| Formula | Symmetry | Case | Functional | Quadrupole coupling eQVzz/h of ¹⁴N [MHz] | Net spin on the atom (in its Voronoi cell) [electrons] |
|---|---|---|---|---|---|
| h-BN | P63/mmc | C on N's site next to O on N's site, at the measured lattice, charge +1, spin 1/2, about Cs symmetry, nucleus: N with 3 B at 1.42 to 1.46 Å, 2.52 Å from the atom with the most spin | r²SCAN on HSE06 geometries | -0.62 | 0.031 |
| AlN | - | Sc–vacancy defect pair (Sc_Al–V_N), charge -1, spin 1, about Cs symmetry, nucleus: N with 4 Al at 1.90 to 1.93 Å, 2.95 Å from the atom with the most spin | r²SCAN on HSE06 geometries | 0.36 | 0.060 |
| GaN | - | Cd–Li defect pair (Cd_Ga–Li_i), charge +1, spin 1/2, about Cs symmetry, nucleus: N with 4 Ga at 1.94 to 1.95 Å, 2.98 Å from the atom with the most spin, mean of 2 alike | r²SCAN on HSE06 geometries | 0.30 | 0.053 |
| bixbyite In2O3 | - | N–Zn defect pair (N_O–Zn_In), charge +2, spin 1, on the In site with 6 O at a mean 2.19 Å, about C1 symmetry, nucleus: N with 1 O at 1.26 Å and 1 Zn at 2.21 Å, part of the defect and with the most spin | r²SCAN on HSE06 geometries | 2.11 | 1.192 |